{"compound": "germanium (Ge)", "space_group": "Fd-3m", "system": "In_Ge at the (111) intrinsic stacking fault, q = 0, with its own carrier (heavy-doping limit), referenced to the same site in the bulk", "method": "PBEsol on rescaled r2SCAN geometries (VASP)", "remark": "not checked against measurements", "site energy ΔE in a hexagonal (ABA) stacking environment, 0.4 Å from the central plane of the planar defect [eV]": -0.084, "site energy ΔE in a hexagonal (ABA) stacking environment, 2.9 Å from the central plane of the planar defect [eV]": -0.061}
{"compound": "silicon carbide (SiC)", "space_group": "P63mc", "system": "vanadium occupying the silicon site at a fault with the (4,1) stacking sequence on the (0001) plane, 4H, Zhdanov indices toward the Si-face, defect charge +1, vs. its bulk cubic site on the low-energy side of the polar SF", "method": "HSE06 on r2SCAN geometries (VASP)", "remark": "not checked against measurements; uncertain by about 0.005 eV from the potential step across the fault", "relative energy of the site with local cubic stacking 0.3 Å from the fault midplane on the cation-face side [eV]": 0.077, "segregation energy E_seg (negative if favorable) in locally cubic stacking, 2.2 Å from the fault center on the anion-face side [eV]": 0.023, "segregation energy E_seg (negative if favorable) in locally cubic stacking, 4.7 Å from the fault center on the anion-face side [eV]": 0.000}
{"compound": "indium antimonide (InSb)", "space_group": "F-43m", "system": "interstitial Cu atom at an intrinsic stacking fault (ISF) on (111), charge q = +1, vs. its ground-state bulk site on the polar fault's lower-energy side", "method": "r2SCAN (VASP)", "remark": "not checked against measurements; a relaxation didn't converge; uncertain by about 0.005 eV from the potential step across the fault", "site energy E_site for a position adjacent to 3 Sb and 3 In, offset 0.2 Å from the middle of the fault toward the anion-polar face [eV]": -0.057, "site energy at 1.9 Å from the fault center toward the cation face, next to 3 Sb and 3 In [eV]": -0.055, "site energy at 3.6 Å from the fault center toward the cation face, next to 3 Sb and 3 In [eV]": -0.029, "site energy E_site for a position adjacent to 3 Sb and 3 In, offset 4.0 Å from the middle of the fault toward the anion-polar face [eV]": -0.008, "site energy at 5.3 Å from the fault center toward the anion face, next to 4 Sb [eV]": 0.171, "site energy E_site for a position adjacent to 3 Sb and 3 In, offset 5.6 Å from the middle of the fault toward the anion-polar face [eV]": 0.000}
{"compound": "gallium arsenide (GaAs)", "space_group": "F-43m", "system": "substitutional Te solute on the As site at a coherent (111) twin boundary, polar rotation twin boundary, defect charge +1, with respect to the same defect in the bulk on the lower-energy side", "method": "PBEsol on rescaled r2SCAN geometries (VASP)", "remark": "not checked against measurements; uncertain by about 0.005 eV from the potential step across the fault", "site energy at 1.2 Å from the fault center toward the cation face (hexagonal stacking) [eV]": -0.033, "segregation energy E_seg (negative if favorable) in locally cubic stacking, 2.1 Å from the fault center on the anion-face side [eV]": -0.016}
{"compound": "copper (Cu)", "space_group": "Fm-3m", "system": "indium as a solute on the (100) face, referenced to substitutional In on a mid-terrace Cu site in the topmost layer, unreconstructed stepped (9 -1 1) with 11.4 Å terraces and step edges parallel to [011], one In every 7.6 Å along the step direction", "method": "r2SCAN+rVV10 on rescaled PBEsol geometries", "remark": "not checked against measurements", "site energy for substitution of a step-edge Cu atom [eV]": -0.05, "site energy E_site of an impurity substituting for an outermost-layer Cu atom at the bottom of the step [eV]": 0.30, "relative energy of the step-bound adatom configuration (additional Cu atom taken at the bulk energy per atom) [eV]": 0.08, "relative energy of the adatom-on-terrace configuration (additional Cu atom taken at the bulk energy per atom) [eV]": 0.44}
{"compound": "Si", "space_group": "Fd-3m", "system": "In on Si's site at the intrinsic stacking fault on (111), charge 0, with its carrier, as in a heavily doped crystal, relative to its site in the bulk", "method": "HSE06 on r2SCAN geometries (VASP)", "remark": "not checked against measurements; the cell has little or no gap", "site energy ΔE in a hexagonal (ABA) stacking environment, 0.4 Å from the central plane of the planar defect [eV]": -0.197, "site energy ΔE in a hexagonal (ABA) stacking environment, 2.8 Å from the central plane of the planar defect [eV]": -0.131}
{"compound": "GaP", "space_group": "F-43m", "system": "Sn on Ga's site at the antiphase boundary on (110), after sliding sideways from the ideal structure, charge +1, relative to its site in the bulk", "method": "PBEsol on rescaled r2SCAN geometries (VASP)", "remark": "not checked against measurements", "relative energy of the site adjacent to 3 P and 1 Ga atoms at a distance of 0.9 Å from the middle of the fault [eV]": -0.287, "site energy at 2.9 Å from the fault center with 4 P neighbors [eV]": -0.014}
{"compound": "indium phosphide (InP)", "space_group": "F-43m", "system": "Te_P at the (111) intrinsic stacking fault, +1 charge state, referenced to the corresponding bulk site on the energetically favored side of the polar fault", "method": "HSE06 on r2SCAN geometries (VASP)", "remark": "not checked against measurements; uncertain by about 0.005 eV from the potential step across the fault", "relative energy of the site in a hexagonally stacked layer 0.4 Å from the fault centre towards the anion-terminated face [eV]": 0.010, "site energy at 3.0 Å from the fault center toward the cation face (hexagonal stacking) [eV]": -0.007}
{"compound": "Ru", "space_group": "Fm-3m", "system": "interstitial B at the intrinsic stacking fault on (111), relative to its lowest site in the bulk", "method": "PBEsol on rescaled r2SCAN geometries (VASP)", "remark": "not checked against measurements", "site energy at 2.3 Å from the fault center with 6 Ru neighbors [eV]": 0.912, "site energy at 4.3 Å from the fault center with 6 Ru neighbors [eV]": 0.072}
{"compound": "scandium trialuminide (Al3Sc)", "space_group": "Pm-3m", "system": "V_Sc at the coherent (111) twin interface, mirror twin, relative to the corresponding bulk site", "method": "PBEsol on rescaled r2SCAN geometries (VASP)", "remark": "not checked against measurements; the reference site may not be converged", "site energy at 0.0 Å from the fault center with 12 Al neighbors [eV]": -0.090, "site energy at 2.3 Å from the fault center with 12 Al neighbors [eV]": -0.145}
{"compound": "GaSb", "space_group": "F-43m", "system": "S on Sb's site at the antiphase boundary on (110), charge +1, relative to its site in the bulk", "method": "PBEsol on rescaled r2SCAN geometries (VASP)", "remark": "not checked against measurements", "relative energy of the site adjacent to 3 Ga and 1 Sb atoms at a distance of 1.2 Å from the middle of the fault [eV]": 0.326, "site energy at 3.2 Å from the fault center with 4 Ga neighbors [eV]": -0.039}
{"compound": "aluminum (Al)", "space_group": "Fm-3m", "system": "Si_Al at the (111) intrinsic stacking fault, relative to the bulk site", "method": "r2SCAN (VASP)", "remark": "not checked against measurements", "site energy ΔE in a hexagonal (ABA) stacking environment, 1.2 Å from the central plane of the planar defect [eV]": -0.043, "E_site at d = 3.5 Å from the fault center (cubic layer) [eV]": -0.002, "E_site at d = 5.8 Å from the fault center (cubic layer) [eV]": -0.016, "E_site at d = 10.4 Å from the fault center (cubic layer) [eV]": 0.004}
{"compound": "aluminum phosphide (AlP)", "space_group": "F-43m", "system": "vacancy on the P sublattice at the (111) intrinsic SF, +1 charge state, referenced to the corresponding bulk site on the energetically favored side of the polar fault", "method": "PBEsol on rescaled r2SCAN geometries (VASP)", "remark": "not checked against measurements; uncertain by about 0.005 eV from the potential step across the fault", "relative energy of the site in a hexagonally stacked layer 0.4 Å from the fault centre towards the anion-terminated face [eV]": 0.026, "site energy at 2.8 Å from the fault center toward the cation face (hexagonal stacking) [eV]": 0.024, "relative energy of the site with local cubic stacking 5.9 Å from the fault midplane on the cation-face side [eV]": 0.018}
{"compound": "AlSb", "space_group": "F-43m", "system": "interstitial He at the intrinsic stacking fault on (111), charge 0, relative to its lowest site in the bulk", "method": "r2SCAN (VASP)", "remark": "not checked against measurements", "relative defect energy ΔE at a site neighbouring 4 Sb, 12.9 Å from the fault mid-plane on the cation-face side [eV]": 0.187}